First-principles data

crystal  case  method  remark  result
W (110), bare  reaction LaCp3 → C15H14La* + H* (by C-H scission; LaCp3 = tris(cyclopentadienyl)lanthanum), 1.13 nm² cell  optB88-vdW//r²SCAN+rVV10  r2SCAN+rVV10 missed its lab check on barriers; crowded by its periodic images  transition-state energy (relative to the separated reactants) -2.70 eV
a-SiO2 with a surface OH coverage of 4.1 per nm²  reaction [C2F3O2]* + MoCl5 → Cl* + [C2F3O2]MoCl4 at a full inhibitor layer of CF3COOH (bound by CF3COOH + OH* → C2O2F3* + H2O; 3.4 per nm²), 1.45 nm² cell  optB88-vdW//r²SCAN+rVV10  not checked against measurements; one patch of a glass that a learned potential made; the slab has a lower form  transition-state energy (relative to the separated reactants) 0.90 eV; activation barrier (from the adsorbed state) 1.65 eV; reaction energy (from the separated reactants to the adsorbed products) -0.24 eV; reaction energy (from the separated reactants to the separated products) 0.35 eV
Ru (0001), bare  reaction RuO4 → RuO3* + O* at a full inhibitor layer of acetylacetone (enol) (bound by Hacac → C5H7O2* + ½ H2; 2.5 per nm²), less one molecule per cell,, 1.57 nm² cell  optB88-vdW//r²SCAN+rVV10  not checked against measurements  transition-state energy (relative to the separated reactants) -4.35 eV; shift of the transition-state energy by the inhibitor (inhibited less uninhibited surface, each at its best site) 0.21 eV
amorphous HfO2 with 6.7 OH per nm²  reaction O-H* + MoCl5 → O-MoCl4* + HCl at a full inhibitor layer of acetic acid (bound by AcOH + OH* → C2H3O2* + H2O; 6.7 per nm²), less one molecule per cell,, 1.19 nm² cell  optB88-vdW//r²SCAN+rVV10  not checked against measurements; a surface atom is drawn up, over an unknown barrier; from a constrained structure, not a true saddle; one patch of a glass that a learned potential made  transition-state energy (relative to the separated reactants) 1.49 eV; activation barrier (from the adsorbed state) 2.97 eV; shift of the transition-state energy by the inhibitor (inhibited less uninhibited surface, each at its best site) 3.37 eV
amorphous Si3N4 surface with 4.3 NH2 nm⁻² and 4.3 NH nm⁻²  reaction [C4H11N]* + MoO2Cl2 → [C4H11N]·MoO2Cl2 at a full inhibitor layer of butylamine (bound by BuNH2 → C4H11N*; 1.7 per nm²), less one molecule per cell,, 1.16 nm² cell  optB88-vdW//r²SCAN+rVV10  not checked against measurements; its edge-sharing tetrahedra may be unusually reactive; one patch of a glass that a learned potential made; the reference layer relaxed to a lower form; the slab has a lower form  transition-state energy (relative to the separated reactants) 0.20 eV; activation barrier (from the adsorbed state) 1.87 eV; reaction energy (from the separated reactants to the adsorbed products) -0.40 eV; reaction energy (from the separated reactants to the separated products) 0.78 eV